Calculated properties

Within rev-vdW-DF2, the point defect V_{Mo}^0 in WMoSe2Te2 (P3m1) (pure-element reservoirs, 24-atom supercell) is found to have an E_form of 3.7 eV.